DFT results

Y2Co3Al (P4332); DFT (r2SCAN); volume per atom: 16.5 A^3/atom
tetragonal YTiSi (P4/nmm, #129); r²SCAN+D4; volume per atom: 20.5 A^3/atom
tetragonal W2FeB2 (P4/mbm, #127); r²SCAN with spin-orbit coupling, self-consistent; MAE per unit volume K in r2SCAN with self-consistent spin-orbit coupling: 1.20 MJ/m³; MCA energy per magnetic atom calculated self-consistently with r²SCAN: 0.394 meV
monoclinic Cr2VO5 (Cc, #9); r²SCAN+U; density ρ: 4.87 g/cm³; decomposition energy (negative if stable): 20 meV atom⁻¹
cubic Nb6CoRh (Pm-3, #200); DFT-PBE; formation energy from the elements: -0.17 eV/atom
V2(PO4)F (I41/amd); DFT (r2SCAN); calculated electronic band gap: 2.17 eV
orthorhombic Cu3AlS4 (Pmn21, #31); r²SCAN+rVV10; volume per atom: 17.7 A^3/atom
tetragonal SrCu2ZnO4 (I4mm, #107); hybrid DFT (HSE06); calculated electronic band gap: 2.15 eV
Sr4Cu3GaO8 (I4/mmm); a study of an altermagnet's splitting in HSE06 (with r²SCAN's k-mesh correction) (remark: from a coarse k-mesh); mean AM spin splitting at the HSE06 level: 0.055 eV
cubic Ru4Rh3Pt9 (Pm-3m, #221); DFT (r2SCAN); net magnetization: 0.00 μ_B/atom
tetragonal Ca4SbPO (I4mm, #107); AFQMC on cohesion (with the RPA's size correction); atomisation energy per atom calculated with AFQMC: 4.14 eV/atom; proportion of the cohesion energy arising from correlation effects: 36 %
tetragonal BaCoN (P4/mmm, #123); r²SCAN+rVV10; bulk modulus B: 84 GPa
tetragonal Mg3Ru (P4/mmm, #123); DFT (r2SCAN); volume per atom: 18.0 A^3/atom
orthorhombic LiCuFe2TeS3 (P2221, #17); DFT (r2SCAN); net magnetization: 0.00 μ_B/atom
tetragonal YGe2 (I41/amd, #141); DFT (r2SCAN); bulk modulus B: 76 GPa
orthorhombic chromium tetrafluoride (Fdd2, #43); r²SCAN+rVV10 (remark: the magnetic order is undecided); net magnetization: 0.40 μ_B/atom